Simulation summary

At the the study of a defect in DD-RSH-CAM (in r²SCAN+rVV10's lattice) level, interstitial Cd in monoclinic As2Se3 in P21/c shows a donor ionisation energy E_C − E_D calculated with DD-RSH-CAM of 0.79 eV and a min(E_T − E_V, E_C − E_T) for the deepest defect level in DD-RSH-CAM of 0.79 eV.
According to the study of a defect in DD-RSH-CAM (with r²SCAN+rVV10's lattice and size correction), sodium in an interstitial position (Na_i) in InSeS in P2_1/c has a donor ionisation energy E_C − E_D calculated with DD-RSH-CAM of 1.10 eV, an acceptor charge transition level (CTL) of the defect above E_V in DD-RSH-CAM of 1.38 eV and a min(E_T − E_V, E_C − E_T) for the deepest defect level in DD-RSH-CAM of 1.10 eV.
According to the study of a defect in DD-RSH-CAM (with r²SCAN's lattice and size correction), interstitial Si in GeSi3 in P-4m2 has a donor ionisation energy E_C − E_D calculated with DD-RSH-CAM of 0.28 eV and a min(E_T − E_V, E_C − E_T) for the deepest defect level in DD-RSH-CAM of 0.28 eV.
At the the study of a defect in DD-RSH-CAM (with r²SCAN+rVV10's lattice and size correction) level, calcium in an interstitial position (Ca_i) in Ga2GeI8 in C2/m shows a donor ionisation energy E_C − E_D calculated with DD-RSH-CAM of 1.36 eV and a min(E_T − E_V, E_C − E_T) for the deepest defect level in DD-RSH-CAM of 1.36 eV.
According to the study of a defect in DD-RSH-CAM (with r²SCAN's lattice and size correction), interstitial Co in Al4SnO7 in Pmn21 has a donor ionisation energy E_C − E_D calculated with DD-RSH-CAM of 0.74 eV and a min(E_T − E_V, E_C − E_T) for the deepest defect level in DD-RSH-CAM of 3.02 eV.
According to the study of a defect in DD-RSH-CAM (with r²SCAN+rVV10's lattice and size correction), a magnesium atom occupying an erbium lattice site (MgEr) in RbErZnSe3 in Cmcm (remark: 4f levels left out) has a donor ionisation energy E_C − E_D calculated with DD-RSH-CAM of 2.78 eV, an acceptor charge transition level (CTL) of the defect above E_V in DD-RSH-CAM of 0.88 eV and a min(E_T − E_V, E_C − E_T) for the deepest defect level in DD-RSH-CAM of 0.88 eV.
According to the study of a defect in DD-RSH-CAM (with r²SCAN+rVV10's lattice and size correction), sulfur in an interstitial position (S_i) in Cd4Te6O13Cl6 in P-1 has a donor ionisation energy E_C − E_D calculated with DD-RSH-CAM of 3.17 eV, an acceptor charge transition level (CTL) of the defect above E_V in DD-RSH-CAM of 3.68 eV and a min(E_T − E_V, E_C − E_T) for the deepest defect level in DD-RSH-CAM of 2.65 eV.
According to the study of a defect in DD-RSH-CAM (with r²SCAN's lattice and size correction), a germanium antisite on the tin site (GeSn) in SnGe2O6 in C2/c has a donor ionisation energy E_C − E_D calculated with DD-RSH-CAM of 4.31 eV and a min(E_T − E_V, E_C − E_T) for the deepest defect level in DD-RSH-CAM of 2.34 eV.
At the the study of a defect in DD-RSH-CAM (on r²SCAN's structures) level, a magnesium antisite on the zinc site (MgZn) in Mg5ZnO6 in C2/m shows a donor ionisation energy E_C − E_D calculated with DD-RSH-CAM of 6.83 eV and a min(E_T − E_V, E_C − E_T) for the deepest defect level in DD-RSH-CAM of 0.61 eV.
At the a hydrogen-like model (on r²SCAN's band mass) level, interstitial silver (Ag_i) in chalcopyrite AgAlSe2 (remark: a hydrogen-like estimate) shows a donor ionisation energy E_C − E_D calculated with DD-RSH-CAM of 0.03 eV and a min(E_T − E_V, E_C − E_T) for the deepest defect level in DD-RSH-CAM of 0.03 eV.
At the the study of a defect in DD-RSH-CAM (with r²SCAN's lattice and size correction) level, a silver atom occupying a calcium lattice site (AgCa) in Ca2SnO4 in Pbam shows a donor ionisation energy E_C − E_D calculated with DD-RSH-CAM of 4.19 eV, an acceptor charge transition level (CTL) of the defect above E_V in DD-RSH-CAM of 2.64 eV and a min(E_T − E_V, E_C − E_T) for the deepest defect level in DD-RSH-CAM of 2.64 eV.
At the the study of a defect in DD-RSH-CAM (on r²SCAN+rVV10's structures) level, interstitial fluorine (F_i) in Sb2F7 in P2_1/m shows a donor ionisation energy E_C − E_D calculated with DD-RSH-CAM of 3.42 eV and an acceptor charge transition level (CTL) of the defect above E_V in DD-RSH-CAM of 4.27 eV.
According to the study of a defect in DD-RSH-CAM (with r²SCAN's lattice and size correction), interstitial Mg in Mg2ZnSeS2 in Cmc21 has a donor ionisation energy E_C − E_D calculated with DD-RSH-CAM of 1.10 eV, an acceptor charge transition level (CTL) of the defect above E_V in DD-RSH-CAM of 4.21 eV and a min(E_T − E_V, E_C − E_T) for the deepest defect level in DD-RSH-CAM of 1.10 eV.
At the a hydrogen-like model (on r²SCAN's band mass) level, interstitial H in wurtzite ZnO in P63mc (remark: a hydrogen-like estimate) shows a donor ionisation energy E_C − E_D calculated with DD-RSH-CAM of 0.03 eV and a min(E_T − E_V, E_C − E_T) for the deepest defect level in DD-RSH-CAM of 0.03 eV.
According to a hydrogen-like model (on r²SCAN's band mass), a tellurium atom occupying a tin lattice site (TeSn) in Ca6Sn2O in Fm-3m (remark: a hydrogen-like estimate) has a donor ionisation energy E_C − E_D calculated with DD-RSH-CAM of 0.00 eV and a min(E_T − E_V, E_C − E_T) for the deepest defect level in DD-RSH-CAM of 0.01 eV.
At the the study of a defect in DD-RSH-CAM (in r²SCAN+rVV10's lattice) level, interstitial Fe in wurtzite ZnTe in P63mc shows a donor ionisation energy E_C − E_D calculated with DD-RSH-CAM of 0.16 eV and a min(E_T − E_V, E_C − E_T) for the deepest defect level in DD-RSH-CAM of 1.25 eV.
According to the study of a defect in DD-RSH-CAM (with r²SCAN's lattice and size correction), a zirconium atom occupying a tantalum lattice site (ZrTa) in ferroelectric LiTaO3 has a donor ionisation energy E_C − E_D calculated with DD-RSH-CAM of 4.79 eV, an acceptor charge transition level (CTL) of the defect above E_V in DD-RSH-CAM of 1.89 eV and a min(E_T − E_V, E_C − E_T) for the deepest defect level in DD-RSH-CAM of 1.89 eV.
At the the study of a defect in DD-RSH-CAM (with r²SCAN's lattice and size correction) level, silver in an interstitial position (Ag_i) in 4H-ZnS in P6_3mc shows a donor ionisation energy E_C − E_D calculated with DD-RSH-CAM of 0.09 eV and a min(E_T − E_V, E_C − E_T) for the deepest defect level in DD-RSH-CAM of 0.09 eV.
According to the study of a defect in DD-RSH-CAM (with r²SCAN's lattice and size correction), interstitial Ni in zircon-type ScPO4 in I41/amd has a donor ionisation energy E_C − E_D calculated with DD-RSH-CAM of 1.81 eV, an acceptor charge transition level (CTL) of the defect above E_V in DD-RSH-CAM of 6.99 eV and a min(E_T − E_V, E_C − E_T) for the deepest defect level in DD-RSH-CAM of 2.99 eV.
According to the study of a defect in DD-RSH-CAM (with r²SCAN's lattice and size correction), interstitial F in 4H-SiC in P63mc has a donor ionisation energy E_C − E_D calculated with DD-RSH-CAM of 2.24 eV, an acceptor charge transition level (CTL) of the defect above E_V in DD-RSH-CAM of 1.12 eV and a min(E_T − E_V, E_C − E_T) for the deepest defect level in DD-RSH-CAM of 1.12 eV.
According to the study of a defect in DD-RSH-CAM (with r²SCAN's lattice and size correction), sodium in an interstitial position (Na_i) in monoclinic HfO2 has a donor ionisation energy E_C − E_D calculated with DD-RSH-CAM of 0.77 eV, an acceptor charge transition level (CTL) of the defect above E_V in DD-RSH-CAM of 6.21 eV and a min(E_T − E_V, E_C − E_T) for the deepest defect level in DD-RSH-CAM of 0.77 eV.
According to the study of a defect in DD-RSH-CAM (with r²SCAN's lattice and size correction), a magnesium atom occupying an indium lattice site (MgIn) in bixbyite In2O3 in Ia-3 has a donor ionisation energy E_C − E_D calculated with DD-RSH-CAM of 1.61 eV, an acceptor charge transition level (CTL) of the defect above E_V in DD-RSH-CAM of 2.08 eV and a min(E_T − E_V, E_C − E_T) for the deepest defect level in DD-RSH-CAM of 1.61 eV.
According to the study of a defect in DD-RSH-CAM (with r²SCAN's lattice and size correction), interstitial selenium (Se_i) in ordered ZnSe0.25S0.75 in R3m has a donor ionisation energy E_C − E_D calculated with DD-RSH-CAM of 2.48 eV, an acceptor charge transition level (CTL) of the defect above E_V in DD-RSH-CAM of 3.13 eV and a min(E_T − E_V, E_C − E_T) for the deepest defect level in DD-RSH-CAM of 0.80 eV.
According to the study of a defect in DD-RSH-CAM (with r²SCAN's lattice and size correction), a titanium vacancy (VTi) in Sc2TiO5 in Cmc2_1 has a donor ionisation energy E_C − E_D calculated with DD-RSH-CAM of 4.49 eV and a min(E_T − E_V, E_C − E_T) for the deepest defect level in DD-RSH-CAM of 3.17 eV.
At the a hydrogen-like model (on r²SCAN+rVV10's band mass) level, an arsenic antisite on the tin site (AsSn) in ZnIn2SnAs4 in I-42m (remark: a hydrogen-like estimate) shows a donor ionisation energy E_C − E_D calculated with DD-RSH-CAM of 0.00 eV and a min(E_T − E_V, E_C − E_T) for the deepest defect level in DD-RSH-CAM of 0.00 eV.
According to a hydrogen-like model (on r²SCAN+rVV10's band mass), interstitial Ga in BiIn2GaS6 in P21/m (remark: a hydrogen-like estimate) has a donor ionisation energy E_C − E_D calculated with DD-RSH-CAM of 0.02 eV.
According to the study of a defect in DD-RSH-CAM (with r²SCAN+rVV10's lattice and size correction), zinc in an interstitial position (Zn_i) in β-GaS in P6_3/mmc has a donor ionisation energy E_C − E_D calculated with DD-RSH-CAM of 0.67 eV, an acceptor charge transition level (CTL) of the defect above E_V in DD-RSH-CAM of 2.31 eV and a min(E_T − E_V, E_C − E_T) for the deepest defect level in DD-RSH-CAM of 1.23 eV.
According to the study of a defect in DD-RSH-CAM (with r²SCAN+rVV10's lattice and size correction), interstitial Cl in HgCd4S5 in R3m has a donor ionisation energy E_C − E_D calculated with DD-RSH-CAM of 0.43 eV, an acceptor charge transition level (CTL) of the defect above E_V in DD-RSH-CAM of 1.58 eV and a min(E_T − E_V, E_C − E_T) for the deepest defect level in DD-RSH-CAM of 0.43 eV.